DFT results

neodymium aluminum carbide (NdAl3C3) (No. 194) by r2SCANh => density 4.72 g/cm³, energy above competing phases -6 meV/atom
lanthanum aluminum carbide (LaAl3C3) (No. 62) by DFT (r2SCAN) => density 4.51 g/cm³, energy above competing phases 40 meV/atom, cohesive energy 5.64 eV/atom